First-principles data

compound; symmetry; case; theory; result
Rb2MgBr2Cl2; I4/mmm, #139; on the lattice of Cs2MgBr2Cl2; HSE06+BSE; "exciton binding energy (lowest direct state) 0.837 eV; energy of the lowest optically active exciton 4.520 eV; BSE refractive index at 589 nm 1.793"
GeF4; C2/c, #15; -; HSE06+BSE; "exciton binding energy (lowest direct state) 3.876 eV; energy of the lowest optically active exciton 5.155 eV; BSE refractive index at 589 nm 1.413"
Na5CuO2Te; P4/mmm; +1.2% shear strain between [100] and [001]; HSE06+BSE; exciton binding energy (lowest direct state) 1.676 eV
PbMgAsO4F; C2/c, #15; -; HSE06+BSE; "exciton binding energy (lowest direct state) 0.731 eV; BSE refractive index at 589 nm 2.068"